First-principles data

With ωB97X-D3(BJ), we obtain for gaseous As(SiH3)2⁻ (singlet, anion of: bis(silyl)arsenic) a As-Si distance (center to ligand) of 2.281 Å and a Si-As-Si angle of 90 degrees.
Calculations on gaseous As(SiH3)Cl2 with PBE0-D3(BJ) yield a As-Si distance (centre to ligand) of 2.395 Å, a As-Cl distance (centre to ligand) of 2.189 Å, an intrinsic atomic orbital charge on the central As of 0.47 e and a Bader charge on the central As of 0.49 e.